Calculated properties

W (110), bare, reaction Ru(tmm)(CO)3 → C7H5O3Ru* + H* (by C-H scission; Ru(tmm)(CO)3 = tricarbonyl(trimethylenemethane)ruthenium) at a full inhibitor layer of acetylacetone (enol) (bound by Hacac → C5H7O2* + ½ H2; 2.7 per nm²), less one molecule per cell,, 1.48 nm² cell by r²SCAN+rVV10 (remark: not checked against measurements) -> apparent barrier (transition state vs. separated reactants) -4.48 eV, Ea from the adsorbed state 0.34 eV, transition-state energy difference between the inhibited and uninhibited surfaces (inhibited − uninhibited, each at its best site) 1.30 eV, reaction energy from the separated reactants to the adsorbed products -5.11 eV
a-HfO2 with a surface OH coverage of 6.7 per nm², reaction Hf(NEtMe)4 → HfC12H32N4(H)* (in which the surface's O-H bond parts, with what it took from the surface in brackets; Hf(NEtMe)4 = tetrakis(ethylmethylamido)hafnium) at a full inhibitor layer of bis(dimethylamino)dimethylsilane (bound by SiMe2(NMe2)2 + H* → SiC4H12N* + C2H7N; 1.7 per nm²), 1.19 nm² cell by rev-vdW-DF2//r²SCAN+rVV10 (remark: not checked against measurements; one patch of a glass that a learned potential made) -> apparent barrier (transition state vs. separated reactants) -0.22 eV, Ea from the adsorbed state 0.63 eV, transition-state energy difference between the inhibited and uninhibited surfaces (inhibited − uninhibited, each at its best site) 1.01 eV
Ru (0001), bare, reaction C5HF6O2* + H2O → Hhfac + OH* at a full inhibitor layer of hexafluoroacetylacetone (enol) (bound by Hhfac → C5HO2F6* + ½ H2; 2.5 per nm²), 1.57 nm² cell by rev-vdW-DF2//r²SCAN+rVV10 (remark: r2SCAN+rVV10 missed its lab check on layers' densities and losses) -> apparent barrier (transition state vs. separated reactants) 0.02 eV, reaction energy from the separated reactants to the adsorbed products 0.01 eV, ΔEr for non-interacting reactants going to non-interacting products 0.96 eV, gaseous product desorption energy 0.95 eV
methylated a-SiO2 slab modeling SiOCH, bearing 2.8 Si-CH3 groups and 1.4 OH groups per nm², reaction O-H* + Ru(EtCp)2 → O-Ru(EtCp)* + EtCpH (Ru(EtCp)2 = bis(ethylcyclopentadienyl)ruthenium) at a full inhibitor layer of butanoic acid (bound by nPrCOOH + OH* → C4H7O2* + H2O; 0.7 per nm²), 1.45 nm² cell by rev-vdW-DF2//r²SCAN+rVV10 (remark: not checked against measurements; one patch of a glass that a learned potential made; the slab may have a lower form) -> apparent barrier (transition state vs. separated reactants) 1.79 eV, Ea from the adsorbed state 2.40 eV, transition-state energy difference between the inhibited and uninhibited surfaces (inhibited − uninhibited, each at its best site) 0.58 eV, reaction energy from the separated reactants to the adsorbed products 1.03 eV, ΔEr for non-interacting reactants going to non-interacting products 2.51 eV
Si28B24N54C8H10 model of amorphous SiBCN with 8 at.% hydrogen, reaction B-C + H2 → B-H + H-C of one molecule with one B-C bond, mean over 3 typical bonds by rev-vdW-DF2 on r²SCAN+rVV10 geometries (remark: barely checked against measurements; the glass is a bond-switching model; this glass's gap and easiest reactions may be those of defects; probably about 0.2 eV too low, to judge by coupled cluster on molecules) -> energy of the activated complex relative to the free gas and the bare glass 2.04 eV, Ea (from the molecule's lowest state next to the bond) 2.00 eV
β-Si3N4(0001) with 6.0 OH and 6.0 NH per nm², reaction N-H* + Hf(NO3)4 → N-Hf(NO3)3* + HNO3, 1.50 nm² cell by ωB97M-V//r²SCAN+rVV10 (remark: r2SCAN+rVV10 missed its lab check on barriers; other bonds change too; the slab has a lower form) -> apparent barrier (transition state vs. separated reactants) 0.66 eV
a-ZrO2, reaction Zr-O + H2 → Zr-H + H-O of one molecule with one Zr-O bond, at one 2.07 Å bond picked for a low transition state, with the attacked Zr bonded to 6 O, and the leaving O to 3 Zr at angles of 126° and 129° to the bond by r²SCAN on r²SCAN+rVV10 geometries (remark: barely checked against measurements; a learned potential made the glass; other bonds change too; probably about 0.2 eV too low, to judge by coupled cluster on molecules; the search is unsure in glasses with a metal; the attacked bond doesn't fully break; a higher saddle may lie on the way) -> energy of the activated complex relative to the free gas and the bare glass 0.99 eV, Ea (from the molecule's lowest state next to the bond) 0.38 eV
bare TiN(100), reaction WF6 → WF5* + F* at a full inhibitor layer of acetylacetone (enol) (bound by Hacac → C5H7O2* + ½ H2; 3.4 per nm²), less one molecule per cell,, 1.78 nm² cell by r²SCAN+rVV10 (remark: not checked against measurements; the top may be a constrained point on the way into the layer) -> apparent barrier (transition state vs. separated reactants) -1.02 eV, transition-state energy difference between the inhibited and uninhibited surfaces (inhibited − uninhibited, each at its best site) 2.10 eV
a-Al2O3 with a surface OH coverage of 7.2 per nm², reaction SiHCl3 → SiHCl2* + Cl*, 1.11 nm² cell by ωB97M-V//r²SCAN+rVV10 (remark: r2SCAN+rVV10 missed its lab check on barriers; one patch of a glass that a learned potential made; other bonds change too; the slab has a lower form) -> apparent barrier (transition state vs. separated reactants) -0.98 eV
fluorosilicate glass (SiOF) with 7% F (modelled as Si36F8O68), reaction Si-F + H2O → Si-OH + HF of one molecule with one Si-F bond, at one 1.58 Å bond picked as typical, with the attacked Si bonded to F at 1.58, O at 1.60, O at 1.62 and O at 1.62 Å, and the leaving F to 1 Si by PBE0-D3(BJ) on r²SCAN+rVV10 geometries (remark: barely checked against measurements; the glass is a bond-switching model; probably about 0.2 eV too low, to judge by coupled cluster on molecules) -> energy of the activated complex relative to the free gas and the bare glass 1.02 eV, Ea (from the molecule's lowest state next to the bond) 1.40 eV
Cu (111), bare, reaction Hf(NMe2)4 → C8H23HfN4* + H* (by C-H scission; Hf(NMe2)4 = tetrakis(dimethylamido)hafnium) at a full inhibitor layer of 2,2,6,6-tetramethyl-3,5-heptanedione (enol) (bound by Hthd → C11H19O2* + ½ H2; 1.3 per nm²), 1.48 nm² cell by r²SCAN+rVV10 (remark: not checked against measurements; the inhibitors move aside, over an unknown barrier) -> apparent barrier (transition state vs. separated reactants) 0.05 eV, Ea from the adsorbed state 1.07 eV, reaction energy from the separated reactants to the adsorbed products -0.36 eV
Mo (110), bare, reaction Mo(CO)6 → Mo(CO)5* + CO* at a full inhibitor layer of butanal (bound by butanal → C4H7O* + ½ H2; 5.9 per nm²), less one molecule per cell,, 1.54 nm² cell by r²SCAN+rVV10 (remark: not checked against measurements) -> apparent barrier (transition state vs. separated reactants) 1.30 eV, Ea from the adsorbed state 1.74 eV, transition-state energy difference between the inhibited and uninhibited surfaces (inhibited − uninhibited, each at its best site) 6.62 eV, reaction energy from the separated reactants to the adsorbed products -0.62 eV